Simulation summary

## a shorted capacitor of polar (Pca21) Hf0.5Zr0.5O2 (001) between W(110) electrodes, 8 cation planes thick, ordered alloy, bcc W strained to fit the film, abrupt single-domain model, polarization counted from cubic fluorite, with 1/2 O added for each outermost cation at its top interface, polarized away from the top interface
PBEsol with a finer k-mesh on r²SCAN+rVV10 geometries results
remark: the same calculation in HSE06 missed its lab check
Schottky barrier for electrons Φ_Bn (P away from the contact): 1.42 eV
electron injection barrier at the electrode to which the polarization points: 1.62 eV
hole Schottky barrier height with polarization pointing away from the interface: 2.62 eV
hole injection barrier at the electrode to which the polarization points: 2.42 eV